DFT results

transition-state theory on r2SCAN+rVV10 gives the reaction Ru(cymene)(chd) → Ru(cymene)* + chd* (Ru(cymene)(chd) = (1,3-cyclohexadiene)(p-cymene)ruthenium) at a full inhibitor layer of acetic acid (bound by AcOH → C2H3O2* + ½ H2; 5.6 per nm²), less one molecule per cell, on bare TiN(100) (1.78 nm² cell, gas at 10 Pa) (remark: not checked against measurements; from a constrained structure, not a true saddle; with estimated vibrations) a log10 of the forward prefactor in s⁻¹ at 250 °C, with the adsorbed state as the initial state of 12.6 and a decadic logarithm of the rate coefficient in s⁻¹ for reaction out of the adsorbed state at 250 °C of -38.8. transition-state theory on r2SCAN+rVV10 predicts that the reaction RuO4 → RuO3* + O* at a full inhibitor layer of acetic acid (bound by AcOH → C2H3O2* + ½ H2; 7.6 per nm²) on bare (0001) face of ruthenium (1.57 nm² cell, gas at 10 Pa) (remark: not checked against measurements; each molecule is taken to wait as the bound ion; from a constrained structure, not a true saddle; the adsorbed precursor is ionized, so this holds only at about one per cell; the inhibitors move aside, over an unknown barrier; the top may be a constrained point on the way into the layer; with estimated vibrations) has a log10 of the forward prefactor in s⁻¹ at 250 °C, with the adsorbed state as the initial state of 12.1 and a decadic logarithm of the rate coefficient in s⁻¹ for reaction out of the adsorbed state at 250 °C of 2.2. transition-state theory on r2SCAN+rVV10 predicts that the reaction O-H* + Y(MeCp)3 → O-Y(MeCp)2* + MeCpH (Y(MeCp)3 = tris(methylcyclopentadienyl)yttrium) at a full inhibitor layer of butanethiol (bound by BuSH + OH* → C4H9S* + H2O; 3.3 per nm²) on amorphous HfO2 surface bearing 6.7 OH groups per nm² (1.19 nm² cell, gas at 10 Pa) (remark: not checked against measurements; a spectator ligand has slipped on or left its metal; a surface atom is drawn up, over an unknown barrier; an unconfirmed saddle; crowded by its periodic images; one patch of a glass that a learned potential made; with estimated vibrations) has a log10 of the forward prefactor in s⁻¹ at 250 °C, with the adsorbed state as the initial state of 11.1 and a decadic logarithm of the rate coefficient in s⁻¹ for reaction out of the adsorbed state at 250 °C of -8.8. transition-state theory on r2SCAN+rVV10 predicts that the reaction [C4H9S]* + Si(OH)(OtBu)3 → OH* + [C4H9S]Si(OtBu)3 (Si(OH)(OtBu)3 = tris(tert-butoxy)(hydroxy)silane) at a full inhibitor layer of butanethiol (bound by BuSH → C4H9S* + ½ H2; 6.1 per nm²), less one molecule per cell, on bare (111) face of copper (1.48 nm² cell, gas at 10 Pa) (remark: not checked against measurements; a surface atom is drawn up, over an unknown barrier; an inhibitor lifts off the surface, over an unknown barrier; from a constrained structure, not a true saddle; with estimated vibrations) has a log10 of the forward prefactor in s⁻¹ at 250 °C, with the adsorbed state as the initial state of 14.1 and a decadic logarithm of the rate coefficient in s⁻¹ for reaction out of the adsorbed state at 250 °C of -24.0. transition-state theory on r2SCAN+rVV10 gives the reaction [C2H5S]* + Hf(NMe2)4 → NMe2* + [C2H5S]Hf(NMe2)3 (Hf(NMe2)4 = tetrakis(dimethylamido)hafnium) at a full inhibitor layer of diethyl disulfide (bound by Et2S2 → 2 C2H5S*; 2.7 per nm²), less one molecule per cell, on bare W(110) (1.48 nm² cell, gas at 10 Pa) (remark: not checked against measurements; an unconfirmed saddle; with estimated vibrations) a log10 of the forward prefactor in s⁻¹ at 250 °C, with the adsorbed state as the initial state of 8.5 and a decadic logarithm of the rate coefficient in s⁻¹ for reaction out of the adsorbed state at 250 °C of 3.2.